Calculated properties

According to r2SCAN-D4//ωB97X-D3(BJ), the gas-phase protolysis MgCp2 + HCl → MgCpCl + CpH has a reaction enthalpy at 298 K of -41.0 kJ/mol.
At the r2SCAN-D4//ωB97X-D3(BJ) level, the vapor-phase conversion of RuCl2(CO)3 and CH3 into RuCl(CO)3 and CH3Cl by an abstraction mechanism (remark: the same calculation in ωB97M-V missed its lab check on transition metals' reaction enthalpies) shows a reaction enthalpy at 298 K of -21.6 kJ/mol.
According to PW6B95-D3(BJ)//ωB97X-D3(BJ), the gas-phase abstraction Rh(EtCp)(cod) + OH → Rh(cyclo[C(CH2CH2)CHCHCHCH])(cod) + H2O (cod: 1,5-cyclooctadiene) (remark: the same calculation in ωB97M-V missed its lab check on transition metals' reaction enthalpies) has a reaction enthalpy at 298 K of -65.4 kJ/mol.
At the ωB97M-V//ωB97X-D3(BJ) level, the gas-phase protolysis Pt(CH3)(NH2)(CO)2 + NH3 → Pt(NH2)2(CO)2 + CH4 (remark: this method missed its lab check on transition metals' reaction enthalpies) shows a reaction enthalpy at 298 K of 6.7 kJ/mol, a Gibbs energy of reaction at 100 °C and 1 bar of 13.9 kJ/mol, a Gibbs energy of reaction at 200 °C and 1 bar of 15.5 kJ/mol, a Gibbs energy of reaction at 300 °C and 1 bar of 17.1 kJ/mol and a Gibbs energy of reaction at 400 °C and 1 bar of 18.7 kJ/mol.
According to PW6B95-D3(BJ)//ωB97X-D3(BJ), the gas-phase ligand exchange SiF4 + Al(N(CH3)2)3 → SiF3N(CH3)2 + Al(N(CH3)2)2F (remark: not checked against measurements) has a reaction enthalpy at 298 K of -39.6 kJ/mol.
At the PW6B95-D3(BJ)//ωB97X-D3(BJ) level, the gas-phase oxidative addition Rh(Me-amd)(CO) + SiH2Cl2 → RhH(Me-amd)(SiHCl2)(CO) (Me-amd: N,N'-dimethylacetamidinate) (remark: the same calculation in ωB97M-V missed its lab check on transition metals' reaction enthalpies) shows a reaction enthalpy at 298 K of -175.8 kJ/mol.
At the r2SCAN-D4//ωB97X-D3(BJ) level, the gas-phase protolysis Pt(MeCp)(CH3)3 + CH3CH2OH → Pt(CH3CH2O)(MeCp)(CH3)2 + CH4 (remark: the same calculation in ωB97M-V missed its lab check on transition metals' reaction enthalpies) shows a reaction enthalpy at 298 K of 6.3 kJ/mol.
According to CCSD(T)//ωB97X-D3(BJ), the reaction of ReCl5 with Si2H6 to form Re(SiH3)Cl4 and SiH3Cl in the gas phase (remark: not checked against measurements; strong spin-orbit coupling is left out) has a reaction enthalpy at 298 K of -62.8 kJ/mol.
At the PBE0-D3(BJ)//ωB97X-D3(BJ) level, the abstraction reaction Ga(C2H5)3 + Br → Ga(CH3CH)(C2H5)2 + HBr in the gas phase shows a reaction enthalpy at 298 K of 20.2 kJ/mol.
At the r2SCAN-D4//ωB97X-D3(BJ) level, the gas-phase formation of MoH2(O)2 and BH2Cl from MoH(O)2Cl and BH3 via ligand exchange (remark: not checked against measurements) shows a reaction enthalpy at 298 K of 56.2 kJ/mol.
At the r2SCAN-D4//ωB97X-D3(BJ) level, the gas-phase insertion Pt(MeCp)(CH3)3 + GeH2 → Pt(GeH2CH3)(MeCp)(CH3)2 (remark: the same calculation in ωB97M-V missed its lab check on transition metals' reaction enthalpies) shows a reaction enthalpy at 298 K of -274.7 kJ/mol.
According to ωB97M-V//ωB97X-D3(BJ), the gas-phase protolysis Pt(CH3)Cl(CO)2 + HCl → PtCl2(CO)2 + CH4 (remark: this method missed its lab check on transition metals' reaction enthalpies) has a reaction enthalpy at 298 K of -63.6 kJ/mol, a Gibbs energy of reaction at 100 °C and 1 bar of -57.7 kJ/mol, a Gibbs energy of reaction at 200 °C and 1 bar of -56.2 kJ/mol, a Gibbs energy of reaction at 300 °C and 1 bar of -54.5 kJ/mol and a Gibbs energy of reaction at 400 °C and 1 bar of -52.6 kJ/mol.